Calculated properties

Ti2GaAl2 (P4/m) by r2SCAN => formation energy per atom -0.48 eV per atom
NaCeTeSe (R3m) by r2SCAN+rVV10 => formation energy per atom -1.75 eV per atom
Mg$_{2}$TaRh$_{5}$B$_{2}$ (P4/mbm) by r2SCAN => formation energy per atom -0.61 eV per atom
FrNiPS$_{4}$ (I4/mcm) by r2SCAN+rVV10 => formation energy per atom -0.71 eV per atom
Ti$_{2}$Ni$_{9}$Ru (P4/mmm) by r2SCAN => formation energy per atom -0.24 eV per atom
VNiIr$_{2}$ (P4/mmm) by r2SCAN => formation energy per atom -0.41 eV per atom
Na$_{5}$AuAs$_{2}$ (R-3m) by r2SCAN => formation energy per atom -0.57 eV per atom
CsPa(PO$_{4}$)$_{2}$ (P-3) by r2SCAN => formation energy per atom -2.88 eV per atom
CuZn11Mo12O48 (P1) by r2SCAN => formation energy per atom -1.95 eV per atom
RuMo$_{2}$Se$_{4}$ (P-1) by r2SCAN => formation energy per atom -0.67 eV per atom
Ba$_{3}$Sc$_{2}$ZrO$_{9}$ (P-3m1) by r2SCAN => formation energy per atom -3.23 eV per atom
CaAg$_{4}$Zn$_{2}$ (I4/mmm) by r2SCAN => formation energy per atom -0.17 eV per atom
Sr$_{8}$Ag$_{2}$In (C2/m) by r2SCAN => formation energy per atom -0.15 eV per atom
PdPt$_{2}$Zn (Cmmm) by r2SCAN => formation energy per atom -0.35 eV per atom
LiBaCrF6 (P21/c) by r2SCAN+U => formation energy per atom -3.52 eV per atom
Sc$_{5}$ZrIr$_{6}$ (Immm) by r2SCAN => formation energy per atom -1.08 eV per atom
Sr$_{5}$Pd$_{2}$Ge (I4/mcm) by r2SCAN => formation energy per atom -0.55 eV per atom
TiNiZn$_{5}$ (P4/mmm) by r2SCAN => formation energy per atom -0.21 eV per atom
MgMn$_{2}$O$_{4}$ (P2$_{1}$) by r2SCAN+U => formation energy per atom -2.29 eV per atom
K4V(CN)6 (P21/c) by r2SCAN => formation energy per atom -0.39 eV per atom
Ti$_{2}$Pd$_{8}$Sb (C2/m) by r2SCAN => formation energy per atom -0.53 eV per atom
ScIrCuSi$_{2}$ (I-4m2) by r2SCAN => formation energy per atom -0.73 eV per atom
YMg$_{3}$Zn$_{4}$ (P4/mmm) by r2SCAN => formation energy per atom -0.19 eV per atom
CoRhP (F-43m) by r2SCAN => formation energy per atom -0.60 eV per atom
Ca2MgMnSe4 (P2/m) by r2SCAN => formation energy per atom -1.72 eV per atom
Y$_{3}$Cu$_{3}$Al (C2/m) by r2SCAN => formation energy per atom -0.29 eV per atom
Tl$_{2}$AgAlCl$_{6}$ (P-3m1) by r2SCAN+rVV10 => formation energy per atom -1.36 eV per atom
KUS$_{3}$ (Pm-3m) by r2SCAN+rVV10 => formation energy per atom -1.59 eV per atom
K$_{3}$RaCu$_{7}$S$_{6}$ (C2/m) by r2SCAN => formation energy per atom -0.85 eV per atom
Pd$_{3}$PtAu (P2$_{1}$/c) by r2SCAN => formation energy per atom -0.04 eV per atom
Sr5IrSnN2 (P4/mmm) by r2SCAN+rVV10 => formation energy per atom -0.75 eV per atom
Ca$_{3}$Pd$_{3}$Ag (Cmcm) by r2SCAN => formation energy per atom -0.61 eV per atom